Simulation summary

Calculations on CuAu (101) in contact with VC (110) with r2SCAN+rVV10 yield a spacing of 1.99 Å.